1. PtSi (F-43m): SevenNet-l3i5 (machine-learned potential) B0 107 GPa